At the DFT (PBEsol) level, Na3NiO2 (sodium nickel oxide) [P42/mnm] (ferromagnetic) shows a spin polarisation near the Fermi level of -97.54 % and a largest spin moment on one atom of 0.766 μB.